First-principles data

AlBa4Ge3 (No. 25) by r2SCAN -> heat of formation -0.6 eV/atom
MnK2Se2S (No. 2) by r²SCAN+rVV10 -> heat of formation -1.0 eV/atom
InTiHf2 (No. 139) by r2SCAN -> heat of formation -0.2 eV/atom
SrRh4Zn8 (I4/mmm) by r2SCAN -> heat of formation -0.4 eV/atom
Pd2AsSe3 (C2/m) by r2SCAN -> heat of formation -0.3 eV/atom
CuSrTe2Se4 (No. 121) by r²SCAN+rVV10 -> heat of formation -0.6 eV/atom
Sr2PdPt3Ge4 (P-4m2) by r2SCAN -> heat of formation -0.8 eV/atom
chloroaniline (No. 14) by r²SCAN+rVV10 -> heat of formation -0.1 eV/atom